Calculated properties

BiCaLiSe₃ [Cm, monoclinic] was studied in hybrid DFT (HSE06), where its theoretical least direct gap equals 1.50 eV.

PtK₂P₂ [Cmcm, orthorhombic] was studied in r2SCAN+rVV10, where its energy of formation equals -0.39 eV/atom.